{"compound": "BiAu14Ag", "space_group": "P4/mmm", "method": "DFT (r2SCAN)", "ρλ figure of merit along the worst transport axis [×10⁻¹⁶ Ω m²]": 15.5}
{"compound": "Hf3CuO", "space_group": "Cmcm", "method": "DFT (r2SCAN)", "ρλ figure of merit along the worst transport axis [×10⁻¹⁶ Ω m²]": 22.6}
{"compound": "Zn2AuMg8", "space_group": "C2/m", "method": "DFT (r2SCAN)", "ρλ figure of merit along the worst transport axis [×10⁻¹⁶ Ω m²]": 14.3}
{"compound": "RhNi2Mo", "space_group": "I-4m2", "method": "DFT (r2SCAN)", "ρλ figure of merit along the worst transport axis [×10⁻¹⁶ Ω m²]": 10.6}
{"compound": "ZnPd4Mg5", "space_group": "P4/mmm", "method": "DFT (r2SCAN)", "ρλ figure of merit along the worst transport axis [×10⁻¹⁶ Ω m²]": 15.6}
{"compound": "Zn4CuPd3La2", "space_group": "P-4m2", "method": "DFT (r2SCAN)", "ρλ figure of merit along the worst transport axis [×10⁻¹⁶ Ω m²]": 19.8}
{"compound": "BiPt8La3", "space_group": "R3m", "method": "DFT (r2SCAN)", "ρλ figure of merit along the worst transport axis [×10⁻¹⁶ Ω m²]": 37.0}
{"compound": "Sc8C3OS4", "space_group": "R-3m", "method": "DFT (r2SCAN)", "ρλ figure of merit along the worst transport axis [×10⁻¹⁶ Ω m²]": 22.3}